adsorbate-free Cu(100), P atom (bonded to 3 H, and to Cu of the surface) of intact adsorbed PH3, adsorbed at a surface density of 0.99 × 10¹⁴ per cm²
functional: r2SCAN ΔSCF on r2SCAN+rVV10 geometries
remark: its lab check passed, but had no case like this
P 2p3/2 binding energy (referenced to the Fermi level, calibrated to one measured line): 131.10 eV

HfZrO4 (Pc, No. 7), Al_Hf–Al_Hf, polar orthorhombic phase, Hf and Zr in alternate (001) planes, charge -1, spin 1/2, about C1 symmetry, nucleus: Zr with 7 O at 2.05 to 2.35 Å, 3.52 Å from the atom with the most spin
functional: PBEsol on HSE06 geometries
remark: this charge is never the stable one
⁹¹Zr quadrupole coupling constant CQ: -26.9 MHz
local spin population from Voronoi analysis: 0.000 electrons

Si-H bond of Si(SiH3)2(OH)-H, a model cluster for silicon, oxidized by aqueous H2O2 in the presence of HF, multi-step oxidation pathway, 3 extra explicit waters, 1 mol L⁻¹ pre-associated etchant
functional: PBE0-D3(BJ)/SMD//B3LYP-D4
remark: this method missed its lab check; the change with temperature is unreliable
base-10 logarithm of the per-bond Eyring rate in s⁻¹ at 80 °C and a pre-associated etchant concentration of 1 mol L⁻¹: -2.3

diamond cubic Si (Fd-3m), Au on Si's site next to In on Si's site, charge +1, spin 1/2, about Cs symmetry, nucleus: Si with 3 Si at 2.34 to 2.35 Å and 1 Au at 2.40 Å, with the most spin
functional: PBEsol on HSE06 geometries
local spin population from Voronoi analysis: 0.147 electrons

amorphous In-Ga-Zn oxide (In:Ga:Zn = 2:1:3), O atom (bonded to 1 In and 2 Zn; 2.77 Å from the defect) at an O vacancy (charge 0; the missing O was bonded to 3 In and 1 Zn; nearest metals In at 1.7 Å, Zn at 1.9 Å, In at 2.5 Å, In at 2.6 Å and In at 3.2 Å)
functional: r²SCAN
remark: not checked against measurements; a learned potential made the glass; includes a lasting rearrangement of the glass; with the core hole its sign may differ
initial-state O 1s core-level shift (CLS) from the mean O binding energy in the defect-free film: -0.26 eV
initial-state chemical shift of the O 1s XPS binding energy from the same atom's defect-free value: 0.10 eV

amorphous Ga-Zn oxide (Ga:Zn = 1:1), Ga atom (bonded to 4 O; 3.31 Å from the defect) at an O vacancy holding one H (charge -1; as H on metal; the missing O was bonded to 2 Ga and 1 Zn; nearest metals Ga at 1.2 Å, Ga at 1.7 Å, Zn at 2.7 Å, Ga at 3.5 Å and Zn at 3.6 Å)
functional: HSE06 on r2SCAN geometries
remark: such values missed their lab check; a learned potential made the glass; metals trap two of the electrons; the sign means little, as η is near 1
⁷¹Ga quadrupole coupling constant (C_Q): -14.8 MHz

an S vacancy with added 2 F near the interface of amorphous HfO2 on monolayer WS2, 1.5 Å into the monolayer WS2 from interface 1
functional: HSE06+D3(BJ)
remark: one site in one model
net spin moment of the cell at charge 0: 0.00 μB

(CH3)3CNH2 adsorbed on the Ir(111) surface with 1.9 preadsorbed Cp ligands per nm², periodic surface cell of 1.61 square nanometres
functional: optB88-vdW//rev-vdW-DF2
remark: the same calculation in rev-vdW-DF2 missed its lab check on clean surfaces; the layer has a lower arrangement that the search missed; the clean surface's cell may differ in width
change in E_ads with respect to the pristine surface (positive = less strongly bound): 0.20 eV